DFT results

| formula | system | functional | remark | minimum Ti-Ru distance [Å] | minimum Ti-Al distance [Å] | additional expansion perpendicular to the boundary plane vs. the clean boundary [Å] |
|---|---|---|---|---|---|---|
| substitutional Ti on the Al site at the Σ5(210)[001] symmetric tilt grain boundary of CsCl-type RuAl | 0.84 solute atoms per nm² | r2SCAN | the solute's site lies off the boundary plane | 2.57 | 2.84 | 0.02 |